Calculations on RbSr3Pt8 in R3m with DFT-r2SCAN yield a D$_{calc}$ of 13.18 g/cm^3, a decomposition energy (negative if stable) of 6 meV per atom, a cohesive energy (E$_{coh}$) of 5.07 eV atom⁻¹ and an electronic DOS g(E$_{F}$) of 0.41 per eV per atom.
With DFT-r2SCAN, we obtain for monoclinic WInO$_{4}$ in P2/c a volume of 12.0 Å3/atom.
When K3BP2 (monoclinic) is measured, the density is 1.802 g/cm³ (single crystal, X-ray density). Calculations on K3BP2 in C2/c with DFT-r2SCAN yield a D$_{calc}$ of 1.82 g/cm^3, a decomposition energy (negative if stable) of -103 meV per atom and a cohesive energy (E$_{coh}$) of 3.14 eV atom⁻¹.
With DFT-r2SCAN, we obtain for monoclinic Ta$_{2}$Ti$_{3}$C$_{4}$(001) surface in C2/m a surface energy σ of 2.70 J/m².
Calculations on GaZr7Mo8O32 in C2 with DFT-HSE06 yield a highest magnetic moment on any atom of 1.19 μ_B, a net magnetization of 0.35 T and a FM stabilisation energy against the most favourable competing order of 2 meV per magnetic atom.
With DFT-r2SCAN, we obtain for triclinic AlNb$_{8}$Lu$_{7}$C$_{16}$ in P$\bar{1}$ (NM calculation) a volume of 12.3 Å3/atom.
With DFT-r2SCAN, we obtain for tetragonal Rh$_{4}$HfCaSi$_{4}$ in P4/mmm an enthalpy of formation of -1.00 eV atom⁻¹.
With the study of a defect (r²SCAN+rVV10, against HSE06's band edges), we obtain for H$_\text{i}$ in monoclinic Cd$_{3}$Se$_{2}$S in Cc a defect formation energy for a midgap Fermi level, minimized over the allowed atomic chemical potentials of 1.31 eV.